Computed values

monoclinic hafnium dioxide, vanadium dopant on a Hf site, charge +2, spin 1/2, about C1 symmetry, nucleus: V with 6 O at 1.73 to 2.25 Å, part of the defect, 2.85 Å from the atom with the most spin
functional: HSE06
remark: a lower, rearranged state exists
atomic spin population (Voronoi partitioning): -0.020 electrons
s-projected spin magnetization within the atom's PAW sphere: -0.001 electrons
l = 1 component of the spin population in the atom's PAW sphere: -0.001 electrons
d contribution to the site's PAW-sphere spin magnetisation: -0.019 electrons

4H-silicon carbide (P6_3mc), Au_Si center, 4H polytype, charge +1, spin 1, on the hexagonal site of Si, about Cs symmetry, nucleus: C with 4 Si at 1.88 to 1.89 Å, 6.38 Å from the atom with the most spin, mean of 3 alike
functional: r2SCAN on HSE06 geometries
remark: the ground state is unsure
atomic spin population (Voronoi partitioning): 0.037 electrons